Simulation summary

We ran transition-state theory with Eckart tunneling on ωB97M-V//ωB97X-D3(BJ) on the protonolysis reaction SiH(CH3)3(g) + HCl(g) → SiHCl(CH3)2(g) + CH4(g) (remark: this method missed its lab check on rates) and found that its log10 of the reaction efficiency k/k_coll at 100 °C in the high-pressure limit is -24.6, its log10 of the reaction efficiency k/k_coll at 200 °C in the high-pressure limit is -20.2, its log10 of the reaction efficiency k/k_coll at 300 °C in the high-pressure limit is -17.3 and its log10 of the reaction efficiency k/k_coll at 400 °C in the high-pressure limit is -15.3.
We ran transition-state theory with Eckart tunneling on ωB97M-V//ωB97X-D3(BJ) on the gas-phase ligand exchange SiH2Cl2 + Al(CH3)3 → SiHCl2CH3 + AlH(CH3)2 (remark: not checked against measurements) and found that its log10 of the reaction efficiency k/k_coll at 100 °C in the high-pressure limit is -15.5, its log10 of the reaction efficiency k/k_coll at 200 °C in the high-pressure limit is -13.5, its log10 of the reaction efficiency k/k_coll at 300 °C in the high-pressure limit is -12.1 and its log10 of the reaction efficiency k/k_coll at 400 °C in the high-pressure limit is -11.2.